Computed values

HSE06 hybrid DFT run on 4H-silicon carbide, F in an interstitial position paired with a vacancy on the Si sublattice, 4H polytype, charge -2, spin 1/2, on the quasi-cubic site of Si, about Cs symmetry, nucleus: C with 4 Si at 1.86 to 1.90 Å, 2.86 Å from the atom with the most spin, mean of 2 alike finished: ¹³C hyperfine A-tensor eigenvalue closest to zero = 12.8 MHz, ¹³C hyperfine tensor eigenvalue with the second-largest absolute value = 12.9 MHz, principal ¹³C hyperfine coupling constant of largest magnitude = 24.6 MHz, core-polarization contribution to the ¹³C isotropic hyperfine coupling constant = -3.75 MHz